Crystal	Case	Theory	Remark	Total electron-impact ionization cross section at 10 eV [Å²]	Total electron-impact ionization cross section at 12 eV [Å²]	Total electron-impact ionization cross section at 15 eV [Å²]	Total electron-impact ionization cross section at 20 eV [Å²]	Total electron-impact ionization cross section at 30 eV [Å²]	Total electron-impact ionization cross section at 50 eV [Å²]
gaseous La(OH)(OiPr)2	name: hydroxodiisopropoxolanthanum	binary-encounter-Bethe (BEB) theory on Hartree-Fock orbitals with an ωB97M-V threshold	not checked against measurements	0.365	1.26	3.57	9.11	17.3	24.8